| Crystal | Space group | Case | Functional | Result |
|---|---|---|---|---|
| ordered Hf0.5Ti0.5SiO4 | I-4m2, tetragonal | +2.4% equibiaxial strain in (001) | DFT (PBE) | directionally averaged hole effective mass (harmonic mean) 2.205 mₑ; average in-plane normal stress (+ tensile, − compressive) 7.261 GPa |
| Ta2TiN3 | P-6 | - | DFT (PBEsol) | crystal density 11.47 g/cm3; mean nearest-neighbour (NN) spacing 2.059 angstrom; cell length a 5.140 angstrom; lattice parameter c 2.859 angstrom; mean distance d_avg of the 6 nearest atoms from the Ti site 2.126 angstrom |